Simulation summary

* molecular O2 at an interstitial site in a-InGaZnO4 with a reduced density of 5.24 g/cm³, at a site beside a void where it rests at charge 0 as a triplet O2 molecule, with O bonded to no metal, and O bonded to no metal, Fermi level at the conduction band minimum, against O2 gas: HSE06 (relaxed in HSE06) (remark: a learned potential made the glass; not checked against measurements, and a related check on crystals missed; without dispersion; one site in one model; includes a lasting rearrangement of the glass) defect formation energy, q = -2 -1.37 eV
* ring-C6 adsorbed on Mo(321), ring-C6: a ring of bare carbon atoms: r2SCAN+rVV10//rev-vdW-DF2 (remark: the same calculation in rev-vdW-DF2 missed its lab check) ΔE_f [CH4(g)/H2(g) reference] 9.11 eV